At the DFT-r2SCAN level, the coherent twin boundary on (111) in C (Fd-3m) (with 10×10²⁰ free electrons per cm³) shows an expansion normal to the fault plane of 0.026 angstrom.
At the DFT-r2SCAN level, the coherent (111) twin boundary in Ge (No. 227) shows an expansion normal to the fault plane of 0.01 angstrom.
According to DFT-r2SCAN, the I2-type BSF on (0001) in Re (No. 194) (ε_zz = −3% (z ∥ plane normal), enthalpy at the corresponding fixed σ_zz) (remark: rough) has an expansion normal to the fault plane of 0.01 angstrom.
According to DFT-r2SCAN, the midpoint of the γ-line for 1/6[112̄] slip on (111) in a disordered fcc Cu₀.₇₅Pd₀.₂₅ solid solution (local composition same as the bulk alloy (unsegregated)) (remark: rough) has a dilation normal to the fault plane of 0.05 angstrom.
At the DFT-r2SCAN level, the intrinsic stacking fault (ISF) on (111) in GaN (No. 216) shows an expansion normal to the fault plane of -0.009 angstrom and an electron potential-energy step across the fault, towards the cation face of 0.177 eV.
According to DFT-r2SCAN, the (110) antiphase boundary in NiAl (No. 221) (displacement vector 1/2[11̄1], after lateral sliding from the ideal structure, 3% compressive strain normal to the plane, including work against that constant stress) (remark: rough) has an expansion normal to the fault plane of 0.08 angstrom.
At the DFT-r2SCAN level, the intrinsic stacking fault (ISF) on (111) in ZnS (No. 216) (in-plane biaxial strain of +2% (positive = tensile)) shows an expansion normal to the fault plane of 0.022 angstrom and an electron potential-energy step across the fault, towards the cation face of 0.048 eV.
At the DFT-r2SCAN level, the intrinsic stacking fault on (111) in GaAs (F-43m) (with 2×10²⁰ free electrons per cm³) shows an expansion normal to the fault plane of 0.024 angstrom.
According to DFT-r2SCAN, the coherent (111) twin boundary in InP (No. 216) (rotation twin, 3% tensile strain normal to the plane, including the work done against that constant stress) has an expansion normal to the fault plane of 0.004 angstrom and an electron potential-energy step across the fault, towards the cation face of 0.011 eV.
According to DFT-r2SCAN, the antiphase boundary on (110) in GaP (F-43m) (after sliding sideways from the ideal structure, with 10×10²⁰ free holes per cm³) has an expansion normal to the fault plane of -0.001 angstrom.
According to DFT-r2SCAN, the I_1 stacking fault on (0001) in BeO (No. 186) (ε_zz = +3% (z ∥ plane normal), enthalpy at the corresponding fixed σ_zz) has an expansion normal to the fault plane of 0.006 angstrom and an electron potential-energy step across the fault, towards the cation face of -0.095 eV.
According to DFT-r2SCAN, the intrinsic stacking fault (ISF) on (111) in InSb (No. 216) has an expansion normal to the fault plane of 0.019 angstrom and an electron potential-energy step across the fault, towards the cation face of 0.000 eV.
At the DFT-r2SCAN level, the intrinsic stacking fault on (111) in a random diamond-cubic Si0.75Ge0.25 alloy (local composition same as the bulk alloy (unsegregated)) shows a dilation normal to the fault plane of 0.04 angstrom.
According to DFT-r2SCAN, the antiphase boundary on (110) in NiGa (Pm-3m) (with a shift of 1/2[1-11], after sliding sideways from the ideal structure) (remark: rough) has an expansion normal to the fault plane of 0.10 angstrom.
At the DFT-r2SCAN level, a disordered hcp Ti₀.₅Zr₀.₅ solid solution sheared by half of 1/3[11̄00] across (0001) (local composition same as the bulk alloy (unsegregated)) (remark: rough) shows a dilation normal to the fault plane of 0.06 angstrom.
At the DFT-r2SCAN level, the (0001) 1SSF(4,2) in SiC (No. 186) (6H stacking, Zhdanov sequence taken in the direction of the Si face, hole density of 2×10²⁰ /cm³ in the valence band) shows an expansion normal to the fault plane of 0.00 angstrom.